Calculated properties

| compound | system | theory | remark | result |
|---|---|---|---|---|
| substitutional Al at a Si dangling-bond site back-bonded to three N atoms near the SiO<sub>2</sub>/Si<sub>3</sub>N<sub>4</sub> interface | 2.0 Å into the a-Si<sub>3</sub>N<sub>4</sub> from interface 1 | DFT-r2SCAN | one site in one model; not checked against measurements | passivation reaction energy (negative if exothermic) exchanging atoms with fcc Al and Si (Fermi level at mid-gap of amorphous Si3N4) -0.81 eV |
| a Si dangling bond (backed by two Si and one O) with Al in place of the Si near the interface of HfO2/SiO2 on Si(001) | 0.6 Å into the Si from interface 1, the upper (001) face of Si against SiO2 | DFT-r2SCAN | one site in one model; not checked against measurements | passivation reaction energy (negative if exothermic) exchanging atoms with fcc Al and Si (Fermi level at mid-gap of Si) -0.86 eV |
| SiO<sub>2</sub>/Si(001) interface | Si dangling bond (backed by three Si, a model of the Pb1 centre) with Al in place of the Si near the interface, d<sub>int</sub> = 0.7 Å (in Si, from interface #2) | HISS | one site in one model; a hybrid's energy for a metal is a doubtful reference; not checked against measurements | passivation reaction energy (negative if exothermic) exchanging atoms with fcc Al and Si (Fermi level at mid-gap of Si) -0.25 eV |